Calculated properties

BiAsO3 [P4_1, no. 76], temperature: 300 by Boltzmann equation in PET-MAD, on a structure that the potential relaxed and DFT didn't => orientationally averaged κph at room temperature from the BTE with MLIP force constants 1.32 W m⁻¹ K⁻¹, highest principal lattice thermal conductivity at room temperature from the Peierls–Boltzmann equation with a machine-learned force field 1.33 W m⁻¹ K⁻¹, Boltzmann-transport lattice thermal conductivity κl along the poorest-conducting direction at room temperature from a machine-learned force field 1.32 W m⁻¹ K⁻¹, max-to-min anisotropy ratio of the phonon thermal conductivity at room temperature from BTE calculations with a machine-learned force field 1.00, direction-averaged LTC in the isotopically pure limit at room temperature (MLP-based phonon BTE) 1.32 W m⁻¹ K⁻¹, average fractional linewidth Γ/ω at room temperature from the phonon BTE with an ML potential 4.7 %
AgCuSe2 [P-4m2, no. 115] by r²SCAN => net magnetic moment μ 0.00 μB per atom
AgFeSe2 [P-4m2, no. 115] by r²SCANh => r2SCANh band gap 1.18 eV, Eg,dir − Eg (r2SCANh) 0.19 eV; vs experiment: AgFeSe2 (phase not stated): band gap = 0.3 eV
Ba3SnH2 [Cmcm, no. 63], gap: G0W0, wavelength: 1064, thickness: 500 by r²SCAN with independent particles and G0W0's gap => ion-clamped dielectric constant within the independent-particle approximation (IPA) 11.63
rock-salt TaC [Fm-3m] by linear response in r²SCAN => r2SCAN electron-phonon coupling strength 0.96; vs experiment: electron–phonon coupling constant = 0.62
InPaO4 [R-3m, no. 166] by r²SCAN => net magnetic moment μ 0.00 μB per atom
RbSeO2F [Cm, no. 8] by r²SCAN => mean atomic volume 18.4 Å3/atom
LiAg2CoF6 [C2/m] by r²SCAN+U => theoretical bandgap 1.11 eV
CsHf2O3(OH)3 [R3, no. 146] by HSE => theoretical Eg (direct) 5.56 eV, theoretical electronic band gap Eg with SOC included 5.06 eV
LaBi2O4Br [P4/mmm, no. 123] by a symmetry test for piezoelectricity => absolute value of the piezoelectric charge constant d33 along the c axis 0.0 pC/N, largest squared coupling factor of the longitudinal thickness mode 0.0 %, d33,max 0.0 pC/N, maximum longitudinal piezoelectric constant e33 0.00 C/m2, maximum piezoelectric voltage constant g33 0 mV m/N, hydrostatic piezoelectric coefficient dh 0.0 pC/N
Sc2Mo3Ge4 [Pnma, no. 62] by r²SCAN => width of the photon-energy range with indefinite permittivity 0.00 eV, CIELAB chroma 1, L* 77, CIE a* 0.00, yellowness (b*) 1, lowest plasma energy ħω_p over all polarisations 0.95 eV
Cd2P2Se6 [R-3, no. 148] by r²SCAN+rVV10 with independent particles and HSE06's gap => ion-clamped dielectric constant within the independent-particle approximation (IPA) 7.31, variation of the optical absorption onset with polarisation 0.37 eV, theoretical maximum solar cell efficiency for a film 500 nm thick 7.0 %, α(589 nm) 0.00 per μm
Sr2TlN [Cmcm, no. 63] by rev-vdW-DF2 => mean atomic volume 26.0 Å3/atom
BaAl4 [I4/mmm, no. 139] by r²SCAN => width of the photon-energy range with indefinite permittivity 0.12 eV, CIELAB chroma 3, L* 83, CIE a* 0.00, yellowness (b*) -3, lowest plasma energy ħω_p over all polarisations 2.27 eV
g-C3N4 [P-6m2, no. 187] by r²SCAN+rVV10 => net magnetic moment μ 0.00 μB per atom
Ca2Pd2H5 [P4/mmm, no. 123] by r²SCAN+rVV10 => heat of formation -0.60 eV/atom